Calculated properties

Mg2Hg7Se2S7 [Imm2] | r²SCAN+rVV10 | donor level depth E_C − E_D (hydrogenic model): 3.2 meV | donor Bohr radius: 127.8 angstrom | ε_static (point-charge screening): 17.5
ordered MgSe0.75S0.25 [Pm-3m] | DFT (r2SCAN) | donor level depth E_C − E_D (hydrogenic model): 14.8 meV | donor Bohr radius: 25.4 angstrom | ε_static (point-charge screening): 19.0
seifertite (SiO2) [Pbcn] | DFT (r2SCAN) | donor level depth E_C − E_D (hydrogenic model): 63.65 meV | donor Bohr radius: 10.4 angstrom | ε_static (point-charge screening): 10.7
Mg3BN3 (magnesium boron nitride) [P6_3/mmc] | DFT (r2SCAN) | donor level depth E_C − E_D (hydrogenic model): 85.4 meV | donor Bohr radius: 10.2 angstrom | ε_static (point-charge screening): 8.3
LuCuZnSe3 [R3m] | DFT (r2SCAN) | donor level depth E_C − E_D (hydrogenic model): 72.9 meV | donor Bohr radius: 7.4 angstrom | ε_static (point-charge screening): 13.1
SrMgTe2 [P2/m] | r²SCAN+rVV10 | donor level depth E_C − E_D (hydrogenic model): 64.6 meV | donor Bohr radius: 12.0 angstrom | ε_static (point-charge screening): 9.3
Ca2MgTe3 [P6_3/mmc] | r²SCAN+rVV10 | donor level depth E_C − E_D (hydrogenic model): 45.7 meV | donor Bohr radius: 11.4 angstrom | ε_static (point-charge screening): 13.7
Lu7Ag4Cu3S14 [P3] | DFT (r2SCAN) | donor level depth E_C − E_D (hydrogenic model): 100.6 meV | donor Bohr radius: 5.2 angstrom | ε_static (point-charge screening): 14.0